Calculated properties

Zn2HfSiO6 [R3]
functional: r2SCAN
computed band gap: 4.2 eV

Nb3Mo5 [P4/mmm]
functional: r2SCAN
computed band gap: 0.0 eV